First-principles data

crystal  symmetry  system  theory  remark  result
Ruddlesden–Popper Li2SrTa2O7  I4/mmm  at the lattice parameters of Li2CaTa2O7  DFT-PBEsol  -  reciprocal of the direction-averaged inverse hole effective mass 1.482 m_e
ordered Hf0.5Zr0.5SnO4  I-4  -  DFT (LDA)  -  reciprocal of the direction-averaged inverse hole effective mass 1.832 m_e
ordered Mg0.25Cd0.25Zn0.5S  P3m1  -  DFT-PBEsol  -  reciprocal of the direction-averaged inverse hole effective mass 0.510 m_e; modulus of rigidity (Hill average) 23.47 GPa; Hill-averaged Young's modulus 63.03 GPa; c11 98.30 GPa; c12 52.10 GPa
GaAl2BN4  Amm2  -  PBE+D3(BJ)  -  reciprocal of the direction-averaged inverse hole effective mass 1.980 m_e
Zn8S7Se  P3m1  -  DFT-PBEsol  -  reciprocal of the direction-averaged inverse hole effective mass 0.419 m_e
SrSnO3  Pm-3m  at 20 GPa  GLLB-SC  doubtful  reciprocal of the direction-averaged inverse hole effective mass 1.297 m_e
B2S2Te  I41md  at 3 GPa  DFT-PBEsol  -  reciprocal of the direction-averaged inverse hole effective mass 0.415 m_e
Y2Ge2O5  P-3m1  -  DFT-PBE  -  reciprocal of the direction-averaged inverse hole effective mass 1.542 m_e
Rb2CaH4  I4/mmm  -  WC  -  reciprocal of the direction-averaged inverse hole effective mass 1.357 m_e
ordered Hf0.5Zr0.5GeO4  P2  -  mBJ  -  reciprocal of the direction-averaged inverse hole effective mass 1.971 m_e
lanthanum scandate  C2/m  under 6 GPa pressure  DFT-PBE  doubtful  reciprocal of the direction-averaged inverse hole effective mass 2.071 m_e
ordered Ge0.5Si0.5O2  C2  ε_[001] = -1.5%, uniaxial  PBE+D3(BJ)  doubtful  reciprocal of the direction-averaged inverse hole effective mass 8.873 m_e